Calculated properties

Task: estimate the r2SCAN meta-GGA result for the Mg-Co compound Mg3Co (No. 185).
Answer: highest magnetic moment on any atom 1.75 Bohr magnetons, saturation magnetisation μ_0M_s 0.00 T, absolute spin polarisation at the Fermi level 0.00 % and ferromagnetic stabilization energy relative to the lowest competing magnetic order -34 meV per magnetic atom